DFT results

PET-OMat-S (machine-learned potential) run on arsenic(III) selenide (As2Se3), neutral selenium-site vacancy (site 2 of 3) in a sheet, in the arsenic-rich limit, using a cell of 30 atoms finished: formation energy = 1.2 eV
LAK run on Zn5C2Te (P31m), neutral zinc-site vacancy (site 2 of 2), -2% biaxial epitaxial strain on (0001) (ordered-phase indexing), 24-atom simulation cell, elemental phases as reference (remark: doubtful: it includes the strain energy of another functional's geometry) finished: formation energy = 2.1 eV
PET-OMat-S (machine-learned potential) run on NiAsP (Pca2_1), neutral phosphorus-site vacancy, 24-atom supercell, elemental reference states finished: formation energy = 1.9 eV
PET-OMat-S+D3(BJ) (machine-learned potential) run on cubic indium(III) arsenide (F-43m), neutral arsenic-site vacancy, in the indium-rich limit, using a cell of 32 atoms finished: formation energy = 1.9 eV
PBEsol run on CaSO4 (Pmn21), neutral O vacancy (site 1 of 3), 24-atom cell, from the pure elements finished: formation energy = 3.1 eV
PBE run on half-Heusler ScNiSb (F-43m), neutral antimony antisite on the scandium site, 48-atom supercell, elemental reference states (remark: doubtful: it includes the strain energy of another functional's geometry) finished: formation energy = 3.5 eV
PBE+D3(BJ) run on CsCaI2Br (Pmmm), neutral bromine antisite on the iodine site, 30-atom supercell, elemental reference states (remark: doubtful: it includes the strain energy of another functional's geometry) finished: formation energy = -0.4 eV
SevenNet-l3i5 (machine-learned potential) run on Ta6CN2 (P312), neutral N vacancy (site 1 of 2), 27-atom cell, from the pure elements finished: formation energy = 2.8 eV
PET-OMAD-S (machine-learned potential) run on 1T-platinum diselenide (P-3m1), neutral lithium at an interstitial site, +2.4% biaxial (0001) strain, 27-atom supercell, Se-rich conditions (remark: doubtful: it includes the strain energy of another functional's geometry) finished: formation energy = -1.1 eV
LDA run on TiTaC (Imma), neutral native tantalum interstitial, 24-atom supercell, elemental reference states (remark: doubtful: it includes the strain energy of another functional's geometry) finished: formation energy = 7.4 eV
AM05 run on lithium gallium telluride (LiGaTe2) (R3m), neutral tellurium-site vacancy (next to 3 Ga and 1 Li), 28-atom supercell, elemental reference states (remark: doubtful: it includes the strain energy of another functional's geometry) finished: formation energy = 2.9 eV
PBE run on GeSb2Te4 (R3m), neutral Sb vacancy (site 2 of 2), 28-atom cell, from the pure elements (remark: doubtful: it includes the strain energy of another functional's geometry) finished: formation energy = 0.7 eV